Calculated properties

Crystal	Symmetry	Case	Method	Volume [Å³/atom]
VAlAg₄O₆	F222	+1% uniaxial strain along [010]	DFT-PBE	13